Calculations on TlCuHgSe₂ (No. 13) with r2SCAN+rVV10 yield a N(E_F) including spin-orbit coupling of 0.014 per eV per atom.